DFT results

3C-SiC, C-site Sr (Sr<sub>C</sub>), q = +4, defect density 1×10²⁰ cm⁻³, without phonon-carrier scattering by r²SCAN + T-matrix and Boltzmann transport (remark: this method missed its lab check on dopants that give free carriers; rough, as an atom is too loosely held to be harmonic) → lattice thermal conductivity κ<sub>L</sub> at room temperature in the mass-only approximation for defect scattering 219 W m⁻¹ K⁻¹